We ran a mean-field microkinetic model on rev-vdW-DF2 (worse than guessing on published processes) on thermal ALD of RuSi on Ru/Si-terminated CsCl-type RuSi(110) from RuCp2, then SiH3Cl (doses: 10 Pa for 2 s then 100 Pa for 10 s, with 5 s purges) (remark: this model missed its lab check; growth from the precursor alone may be false; the model has no sink for the precursor's carbon, so any that stays limits growth; some by-products' volatility is assumed; saturation is unsure, as dense layers rebuild the surface; no growth of RuSi, with solid C favoured; that may be false, as this functional puts deposition too far uphill) and found that its net Ru atom uptake per ALD cycle at 100 °C is 0.00 atoms/nm², its net Si atom uptake per ALD cycle at 100 °C is 0.00 atoms/nm², its net Ru atom uptake per ALD cycle at 200 °C is 0.00 atoms/nm², its net Si atom uptake per ALD cycle at 200 °C is 0.00 atoms/nm², its net Ru atom uptake per ALD cycle at 400 °C is 0.082 atoms/nm² and its net Si atom uptake per ALD cycle at 400 °C is 0.12 atoms/nm².

When Al on Hf's site in HfZrO4 (Pc) (polar orthorhombic phase, Hf and Zr in alternate (001) planes, charge +1, spin 1, about C1 symmetry, nucleus: O with 1 Hf at 2.02 Å, 1 Zr at 2.12 Å and 1 O at 2.26 Å, 2.78 Å from the atom with the most spin) is calculated with r2SCAN on HSE06 geometries (remark: a lower, rearranged state exists; in a test radical the isotropic part was over 25% off the all-electron value), the isotropic hyperfine interaction with the oxygen-17 nucleus is -36.6 MHz and the b(¹⁷O) in A∥ = a + 2b is -45.0 MHz.

We ran HSE06//r2SCAN+rVV10 on a rearranged form of bare monoclinic HfO2(001), after adsorbing 0.9 HCl per nm² (1.05 nm² cell) and found that its VBM of the upper half of the slab vs. vacuum is -8.52 eV and its LUMO level of the upper half of the slab relative to vacuum is -2.47 eV.

We ran r2SCAN-D4/SMD//B3LYP-D4 on the aqueous cleavage of the Hf-N bond of Hf(NH2)3-NHHf(NH2)3 (a cluster model of a nitrogen-rich nitride of Hf) by HCl (3 further explicit waters, etchant at 1 mol/L, its parts already together, a path on which the metal first binds the new group) (remark: this method missed its lab check; the vibrations don't confirm a saddle; includes the metal's uptake of water; the metal may hold too few waters; forms with a further bridge, which can be much lower, were left out) and found that its G(TS1) − G(separated reactants) for Hf–Cl formation at 25 °C is -410.8 kJ/mol.

When Ru interstitial migration in c-In$_{2}$O$_{3}$ (path: the lowest for long-range travel, charge +2) is calculated with r2SCAN meta-GGA (remark: a change of spin could lower the barrier; the supercell may bias an open shell's anisotropy; a doubtful electronic state; not checked against measurements), the lowest eigenvalue of the saddle-point elastic dipole tensor relative to the orientation-averaged ground state (positive for lattice expansion) is 3.2 eV, the second-largest eigenvalue of the migration dipole tensor P$_{sad}$ − ⟨P$_{gs}$⟩, ground state averaged over its orientations, positive sign for dilation is 12.2 eV and the ΔP$_{max}$, largest principal elastic dipole of the transition state after subtracting the orientation-averaged ground-state dipole (positive for dilatation of the crystal) is 14.8 eV.

We ran PBE0-D3(BJ)//ωB97X-D3(BJ) on the gas-phase dissociation HfCp(OH)2 → HfCp(OH) + OH (remark: not checked against measurements) and found that its BDE at 0 K is 5.45 eV.

When As on O's site in Cu2O (Pn-3m) is calculated with r2SCAN meta-GGA, the unpaired electron number in the q = 0 state is 1, the unpaired electron number in the q = -1 state is 0.0 and the As local moment for q = 0 (PAW sphere) is 0.14 μ_B.

We ran r2SCAN+rVV10 on the reaction N-H* + HfCp2Cl2 → N-Hf(C5H5)2Cl* + HCl (HfCp2Cl2 = dichlorobis(cyclopentadienyl)hafnium) on amorphous Si$_{3}$N$_{4}$ with 4.3×10¹⁴ cm⁻² NH$_{2}$ and 4.3×10¹⁴ cm⁻² NH (1.16 nm² cell) (remark: its edge-sharing tetrahedra may be unusually reactive; one patch of a glass that a learned potential made; the slab has a lower form) and found that its Hf-N distance of the bond formed in the reaction, in the product geometry is 2.05 angstrom.

When a shorted capacitor of wurtzite Al0.67Sc0.33N (0001) between Zr-ended ZrB2(0001) electrodes (8 cation planes thick, ordered alloy with zigzag chains of the rarer cation, AlB2-type ZrB2 strained to fit the film, abrupt single-domain model) is calculated with PBEsol with a finer k-mesh on r2SCAN+rVV10 geometries (remark: the same calculation in HSE06 missed its lab check; carriers spilled into the film in r2SCAN+rVV10, so barriers and fields reflect a pinned band edge, not the interface), the conduction-band offset from the electrode Fermi level (P away from the interface) is -0.36 eV, the conduction-band offset from the electrode Fermi level (P toward the interface) is 0.93 eV, the E$_{F}$ − E$_{V}$ at the interface that the polarisation points away from is 3.31 eV and the hole injection barrier at the electrode to which the polarization points is 2.01 eV.

When the etch step (*Si)SiF3 + HF(g) → *SiH + SiF4(g) (HF breaking the last Si-Si back bond; once the site has reacted with 2 F2) on Si(111):F with one F per top Si (1.15 nm² cell) is calculated with r2SCAN+rVV10 (remark: an adsorbed atom starts beneath the surface), the zero-point correction to the activation barrier from the adsorbed state is -0.11 eV, the change in zero-point energy from the separated reactants to the transition state is -0.04 eV, the ΔZPE_ads (before reaction) is 0.07 eV and the ΔE$_{ZPE}$ for the reaction, from isolated reactants to isolated products is 0.02 eV.

We ran r2SCAN+rVV10 on the etch step (*O)3Si(SH) + H2O(g) → (*O)2Si(OH)(SH) + *OH (H2O breaking the Si-O back bond) on SiO$_{2}$(101) surface in the α-cristobalite phase with a silanol number of 4.9 OH/nm² (single silanols) (1.63 nm² cell) (remark: charges from the smooth valence density) and found that its Bader charge on the reacting Si in the TS is 3.12 e and its Bader charge on the reacting H in the TS is 0.68 e.

When the fragmentation of surface-bound SiI$_{2}$N(C(CH$_{3}$)(NCH(CH$_{3}$)$_{2}$))(CH(CH$_{3}$)$_{2}$) into surface-bound SiIN(C(CH$_{3}$)(NCH(CH$_{3}$)$_{2}$))(CH(CH$_{3}$)$_{2}$) and one I adatom on silicon-terminated CoSi$_{2}$(111) is calculated with harmonic transition-state theory on optB88-vdW//rev-vdW-DF2 (remark: the same calculation in rev-vdW-DF2 missed its lab check on barriers), the lg(k$_{fwd}$/s⁻¹) at 200 °C is 12.0, the lg(k$_{fwd}$/s⁻¹) at 300 °C is 12.1, the lg(k$_{fwd}$/s⁻¹) at 400 °C is 12.3 and the log₁₀(k_−1/s⁻¹), reverse step, per site with θ = 1 for each reacting adsorbate, T = 300 °C is 6.7.

When Al(C$_{2}$H$_{5}$)F(ads) → AlF(ads) + C$_{2}$H$_{5}$(ads) on mixed-terminated (Al/Ni) NiAl(110) is calculated with rev-vdW-DF2 (remark: this method puts whole depositions too far uphill), the ΔE$_{rxn}$ (species adsorbed separately) is 0.76 eV.

We ran LAK on r2SCAN geometries on a Zn atom (bonded to 4 O; 3.76 Å from the defect) at an O vacancy holding two H (charge +2; as one H on metal and a hydroxyl; the missing O was bonded to 1 Ga and 3 Zn; nearest metals Zn at 1.8 Å, Zn at 1.9 Å, Zn at 2.7 Å, Ga at 3.1 Å and In at 3.4 Å) in amorphous InGaZnO$_{4}$ (a-InGaZnO$_{4}$) (remark: such values missed their lab check; a learned potential made the glass) and found that its zinc-67 quadrupolar coupling C_Q is 29.5 MHz.

We ran PBEsol on r2SCAN geometries on slip by 1/3[1-100] on (0001) in Hf (P6$_{3}$/mmc, hexagonal) (under 2% tensile biaxial strain in the plane) (remark: not checked against measurements) and found that its γ$_{us}$ (normal relaxation only) is 468 mJ/m² and its γ-surface energy at the full slip vector, atoms relaxed only perpendicular to the slip plane is 346 mJ/m².

We ran RPBE on rescaled r2SCAN geometries on B trapped at a vacancy of Sc in Al3Sc (Pm-3m) (B next to 4 Al and 1 Sc, including the vacancy's formation, B taken from α-rhombohedral B, removed Sc referred to the pure element) (remark: not checked against measurements; a site further from the vacancy may bind it more) and found that its E$_{sol}$ (no ZPE) is 3.65 eV.